bare TiN(100) surface, surface Ti atom (bonded to 5 N, and to O of the adsorbate; level with the adsorbate-free surface's top heavy atom; one of 2 alike) beside reacted HCOOH (split into CHO2 (on Ti) and H (on N)), coverage 0.86 per nm² | RPBE ΔSCF on r2SCAN+rVV10 geometries (remark: its lab check passed, but had no case like this; its calibration, in a metal, may not carry over; other products may be lower) | core-level Ti 2p3/2 binding energy (from the Fermi level, calibrated to one measured line) 454.96 eV
bare C54-TiSi2(001), surface Ti atom (bonded to 6 Si, and to O and C of the adsorbate; level with the adsorbate-free surface's top heavy atom) beside reacted CoCp(CO)2 (split into C5H5Co (on Si and Ti), CO (on Ti) and CO (on Si and Ti)), coverage 0.64 per nm² | r2SCAN ΔSCF on r2SCAN+rVV10 geometries (remark: its lab check passed, but had no case like this; the thin slab distorts; the surface is metastable, as it has a lower form; its calibration, in a metal, may not carry over; other products may be lower) | core-level Ti 2p3/2 binding energy (from the Fermi level, calibrated to one measured line) 454.01 eV